Simulation summary

Compound, System, Theory, Remark, "Marcus electron-capture barrier, q = +1 [eV]"
monoclinic hafnia, "Mg-on-Hf substitution, M_tot = 1 μ_B at q = +1, M_tot = 0 μ_B at q = 0", HISS, "the same atoms are lower as another defect; from an extrapolated curve; such barriers missed their lab check, and real ones can be far lower", 2.30